## tetragonal AgZn₂InTe₄ [I4̄, #82], temperature: 600, bands: hse06, carriers: electrons, doping: 19
r2SCAN's bands fitted to HSE06's (with spin-orbit coupling) results
E_CBM − E_VBM of the bands used (HSE06+SOC): 1.09 eV

## monoclinic Na₂GeSe₃ [P2₁/c, #14]
r2SCAN's bands fitted to HSE06's (with spin-orbit coupling) results
E_CBM − E_VBM of the bands used (HSE06+SOC): 2.61 eV

## beta-GaO(OH)
r2SCAN's bands fitted to HSE06's (with spin-orbit coupling) results
E_CBM − E_VBM of the bands used (HSE06+SOC): 5.19 eV

## SrAg2GeS4 [I222]
r2SCAN's bands fitted to HSE06's (with spin-orbit coupling) results
E_CBM − E_VBM of the bands used (HSE06+SOC): 1.42 eV